According to r²SCAN with HSE06 band edges, a Bi atom occupying a Zn lattice site (Bi_Zn) in ordered inverse spinel zinc orthostannate (space group P4₁22) (substitutional on Wyckoff site 4c, surrounded by 4 oxygen atoms at a mean 1.99 Å, atoms taken from and returned to the pure elements) (remark: not checked against measurements) has a formation energy with Fermi level in mid gap of 1.13 eV and a most stable charge with Fermi level in mid gap of 1 e.
According to rev-vdW-DF2 with HSE06 band edges, an interstitial Au atom (Auᵢ) in MgO (magnesium oxide) (Δμ_i = 0 for all elements, relative to the elemental phases) (remark: a lower state may be missing; not checked against measurements) has a formation energy with Fermi level in mid gap of 10.72 eV and a most stable charge with Fermi level in mid gap of 1 e.
At the r²SCAN with HSE06 band edges level, a K atom occupying a Si lattice site (K_Si) in alpha-silicon nitride (substitutional on Wyckoff site 6c, surrounded by 4 nitrogen atoms at a mean 1.74 Å, atoms taken from and returned to the pure elements) (remark: not converged with the cell's size; not checked against measurements) shows a formation energy with Fermi level in mid gap of 6.83 eV and a most stable charge with Fermi level in mid gap of -1 e.
At the rev-vdW-DF2 with HSE06 band edges level, Fe on W's site in 2H-WS2 (space group P63/mmc) (with the pure elements as reservoirs) (remark: not checked against measurements) shows a formation energy with Fermi level in mid gap of 2.97 eV and a most stable charge with Fermi level in mid gap of 0.00 e.
At the DFT-HSE06 level, a Be atom occupying a Zr lattice site (Be_Zr) in ferroelectric orthorhombic zirconium dioxide (Δμ_i = 0 for all elements, relative to the elemental phases) (remark: a hybrid suits this metal reservoir poorly; not checked against measurements) shows a formation energy with Fermi level in mid gap of 5.68 eV, a most stable charge with Fermi level in mid gap of -2 e, a formation energy with Fermi level at valence band top (charge 0) of 8.00 eV and a formation energy with Fermi level at valence band top (charge -2) of 11.21 eV.
According to DFT-HSE06, interstitial Ag in ZnInGaO4 (space group R3m) (with the pure elements as reservoirs) (remark: a lower state may be missing; not checked against measurements) has a formation energy with Fermi level in mid gap of 2.98 eV, a most stable charge with Fermi level in mid gap of 1 e, a formation energy with Fermi level at valence band top (charge +3) of 0.71 eV, a formation energy with Fermi level at valence band top (charge +2) of 0.83 eV and a formation energy with Fermi level at valence band top (charge +1) of 1.46 eV.
According to r²SCAN+rVV10 with HSE06 band edges, a Li atom occupying a W lattice site (Li_W) in 2H-tungsten diselenide (space group P6₃/mmc) (Δμ_i = 0 for all elements, relative to the elemental phases) (remark: a lower state may be missing; not checked against measurements) has a formation energy with Fermi level in mid gap of 2.77 eV and a most stable charge with Fermi level in mid gap of -1 e.
At the DFT-HSE06 level, an interstitial Cu atom (Cuᵢ) in C-type yttria (Δμ_i = 0 for all elements, relative to the elemental phases) (remark: a lower state may be missing; not checked against measurements) shows a formation energy with Fermi level in mid gap of 2.09 eV, a most stable charge with Fermi level in mid gap of 1 e, a formation energy with Fermi level at valence band top (charge +3) of -2.36 eV, a formation energy with Fermi level at valence band top (charge +2) of -2.07 eV and a formation energy with Fermi level at valence band top (charge +1) of -0.74 eV.
At the r²SCAN+rVV10 with HSE06 band edges level, interstitial W in h-BN (space group P63/mmc) (with the pure elements as reservoirs) (remark: a lower state may be missing; not checked against measurements) shows a formation energy with Fermi level in mid gap of 6.50 eV and a most stable charge with Fermi level in mid gap of 0.00 e.
At the rev-vdW-DF2 with HSE06 band edges level, interstitial Ar in zinc-blende AlAs (space group F-43m) (with the pure elements as reservoirs) (remark: a lower state may be missing; not checked against measurements) shows a formation energy with Fermi level in mid gap of 4.26 eV and a most stable charge with Fermi level in mid gap of 0.00 e.
At the r²SCAN+rVV10 with HSE06 band edges level, Ta on In's site in zinc-blende InP (space group F-43m) (with the pure elements as reservoirs) (remark: not checked against measurements) shows a formation energy with Fermi level in mid gap of 1.28 eV and a most stable charge with Fermi level in mid gap of 1 e.
At the rev-vdW-DF2 with HSE06 band edges level, a C atom occupying an O lattice site (C_O) in t-hafnia (Δμ_i = 0 for all elements, relative to the elemental phases) (remark: an unsure finite-size correction; not checked against measurements) shows a formation energy with Fermi level in mid gap of 7.36 eV and a most stable charge with Fermi level in mid gap of 6 e.
At the rev-vdW-DF2 with HSE06 band edges level, an interstitial Zn atom (Znᵢ) in alpha-gallium(III) oxide (Δμ_i = 0 for all elements, relative to the elemental phases) (remark: a lower state may be missing; not checked against measurements) shows a formation energy with Fermi level in mid gap of 0.88 eV and a most stable charge with Fermi level in mid gap of 2 e.
At the DFT-HSE06 level, a Ti atom occupying a Mg lattice site (Ti_Mg) in cubic ordered Mg₀.₁₂₅Zn₀.₈₇₅Se (space group F4̄3m) (ordered alloy, elemental reference states for all atomic chemical potentials) (remark: a hybrid suits this metal reservoir poorly; not checked against measurements) shows a formation energy with Fermi level in mid gap of 0.54 eV, a most stable charge with Fermi level in mid gap of 1 e, a formation energy with Fermi level at valence band top (charge +2) of -1.10 eV, a formation energy with Fermi level at valence band top (charge +1) of -0.71 eV and a formation energy with Fermi level at valence band top (charge 0) of 0.81 eV.
According to r²SCAN with HSE06 band edges, an In atom occupying a Ga lattice site (In_Ga) in GaN (gallium nitride) (Δμ_i = 0 for all elements, relative to the elemental phases) (remark: not checked against measurements) has a formation energy with Fermi level in mid gap of 1.52 eV and a most stable charge with Fermi level in mid gap of 0.00 e.
At the rev-vdW-DF2 with HSE06 band edges level, an interstitial Ru atom (Ruᵢ) in wurtzite cadmium selenide (space group P6₃mc) (Δμ_i = 0 for all elements, relative to the elemental phases) (remark: a lower state may be missing; not checked against measurements) shows a formation energy with Fermi level in mid gap of 3.08 eV and a most stable charge with Fermi level in mid gap of 2 e.